First-principles data

r²SCAN predicts that an O atom (bonded to 3 In and 1 Ga; 2.63 Å from the defect) at interstitial H (charge -1; as H on metal; nearest metals Ga at 1.6 Å, Ga at 2.6 Å, In at 2.7 Å, Zn at 2.9 Å and Ga at 3.0 Å) in amorphous InGaZnO₄ (remark: not checked against measurements; a learned potential made the glass; usually not the lowest form at this charge; without the cell's charged background, about 0.2 eV higher per unit of positive charge; with the core hole its sign may differ) has an O 1s BE shift (initial state only) vs. mean O BE of the defect-free film of 0.32 eV and an initial-state oxygen 1s core-electron binding energy minus that of the same atom without the defect of -0.05 eV.

PBEsol + transition-state theory with r²SCAN vibrations gives a vanadium interstitial in tetragonal vanadium trialuminide (I4/mmm) (TiAl3 prototype, Pearson symbol tI8) (remark: the same calculation in r2SCAN missed its lab check on diffusion in compounds; a lower path may exist) a log10(D_defect,c / cm² s⁻¹) at 300 °C of -18.4.

GGA-PBEsol predicts that Ti-doped Σ11 (113)[11̄0] symmetric tilt grain boundary in fcc Ir (0.86 nm² per solute atom) (remark: the same calculation in r2SCAN missed its lab check) has a ΔE_seg for the most stable segregation site, bulk Ir substitutional reference (negative = attractive) of 0.00 eV.

RPBE//r²SCAN+rVV10 predicts that the reaction InMe3 → InMe2* + Me* (dissociative adsorption) on pristine Mo(110) surface (cell cross-section 1.12 nm² parallel to the surface) (remark: not checked against measurements; other bonds change too) has an energy of the product relative to the separated reactants of -2.52 eV.

HSE gives interstitial hydrogen near the interfaces of a HfO₂/SiO₂ bilayer dielectric on Si(110) (2.3 Å into the amorphous HfO2 from interface 3, the second interface of SiO2 with HfO2, bonded to 1 O at charge +1, bonded to 3 Hf at charge -1) (remark: one site in one model; one charge is only metastable; its depth differs with its charge; this method missed its lab check) a thermodynamic charge-state transition energy (+1/-1) from the top of the silicon valence band of 1.27 eV, a (+1/-1) charge transition level below the CBM of Si of -0.15 eV, a thermodynamic charge-state transition energy (+1/-1) measured from the valence band top of amorphous HfO₂ of 3.92 eV, a conduction band minimum of amorphous HfO₂ minus the (+1/-1) charge transition level of 1.63 eV, a thermodynamic charge-state transition energy (+1/-1) measured from the valence band top of amorphous SiO₂ of 4.51 eV and a conduction band minimum of amorphous SiO₂ minus the (+1/-1) charge transition level of 2.96 eV.

HISS gives a vacant nitrogen site (VN) in orthorhombic disilicon dinitride oxide (Cmc2₁) (total magnetization (μB): 1 for q = 0, 0 for q = -1) (remark: the same atoms are lower as another defect; such values missed their lab check) a vertical emission energy for radiative electron capture at charge state 0 of 1.81 eV, a vertical defect-to-conduction-band transition energy, initial charge -1 of 4.55 eV, a vertical emission energy for radiative hole capture at charge state -1 of 2.88 eV and a vertical photoionization energy for hole emission from charge state 0 of 5.62 eV.

r²SCAN gives lanthanum- and yttrium-doped Pca2_1 ZrO₂ with the two dopants on 6.25% and 6.25% of the cation sites respectively and 3.12% of the O sites vacant for charge compensation (stress-free, Zr₂₈La₂Y₂O₆₂ SQS supercell, one configuration) (remark: not checked against measurements; the polar phase is strongly distorted) a unit-cell dimension a of 5.284 Å, a cell length b of 5.139 Å and a lattice constant c of 5.176 Å.

r²SCAN-D4//ωB97X-D3(BJ) gives the gas-phase electron-impact dissociative ionization SiH(CF₃) + e⁻ → H⁺ + Si(CF₃) + 2e⁻ (remark: not checked against measurements) a thermodynamic threshold (T = 0 K) of 16.73 eV.